Computed values

compound & case & functional & remark & result \\
\hline
freestanding Hf0.5Zr0.5O2 membrane with (001) faces and 6 cation layers, derived from the polar oIII polymorph (Pca2_1) & polar axis c, Hf and Zr in alternate planes, with 2 × (O added as a peroxide) on each face per 26 Å² cell, faces named by its polarization as cut & PBEsol on r²SCAN+rVV10 geometries & not checked against measurements; the film left that phase as it relaxed, and what it became depends on the search; rough, as the bare film leaves this phase & surface peroxide formation energy E_f per extra O atom (bare slab reference, O2 reservoir, negative if favorable) 0.169 eV \\
substrate-free HfO2 film 8 cation layers thick, cut parallel to the (100) plane of the tetragonal P42/nmc crystal & indexing cell 3.6 Å × 3.6 Å × 5.2 Å, HF uptake of 1 per 37 Å² per side & HSE06 on r²SCAN+rVV10 geometries & not checked against measurements; it may have no barrier to the lower form; rough, as the bare film leaves this phase; only metastable & E_ads per HF on the clean slab (negative if exothermic) -1.792 eV \\
(0001)-cut slab of B4 (wurtzite, P63mc) GaN with 2 cationic layers and vacuum on both sides & 2×2 cell, with 1 × (N³⁻ added on the positive face and N³⁻ taken off on the negative face) per 35 Å² cell, faces named by its polarization as cut & one-shot HSE06 on r²SCAN+rVV10 orbitals and geometries & not checked against measurements; the film left that phase as it relaxed, and what it became depends on the search; the phase may yet survive in DFT; rough, as the bare film leaves this phase & per-pair energy of adding charges to the surfaces of the bare film (negative means energetically favourable) 4.710 eV \\
freestanding ZrO2 membrane with (010) faces and 2 cation layers, derived from the polar oIII polymorph (Pca2_1) & bulk P along [001], H2O surface density of 2 per 27 Å² on each of the two faces & r²SCAN on r²SCAN+rVV10 geometries & the same calculation in r2SCAN+rVV10 missed its lab check; rough, as the bare film leaves this phase & E_ads per H2O on the clean slab (negative if exothermic) -1.205 eV \\
(0001)-cut slab of B4 (wurtzite, P63mc) ZnO with 2 cationic layers and vacuum on both sides & 2×2 slab, positive and negative faces covered with OH⁻ and H⁺, respectively, at 2 per 36 Å² each & one-shot HSE06 on r²SCAN+rVV10 orbitals and geometries & not checked against measurements; rough, as the bare film leaves this phase & formation energy per pair of surface charges from the clean film and H2O (negative when energetically favoured) -0.553 eV \\